Calculated properties

NaBrF2 [R-3m, no. 166] / PBEsol (remark: doubtful: the cell is unstable against strain in DFT) / second-order elastic constant C11: -59.57 GPa / second-order elastic constant C12: 83.12 GPa / second-order elastic constant C13: 17.50 GPa / second-order elastic constant C33: 143.9 GPa / second-order elastic constant C44: -94.13 GPa
VMoSe5 [Pm, no. 6], at 2.5 GPa / PET-OMat-S (machine-learned potential) (remark: doubtful: the cells may differ in a second way, such as a distortion that only some of them made, so their differences needn't come from the stated change) / volume per atom: 22.3 A^3/atom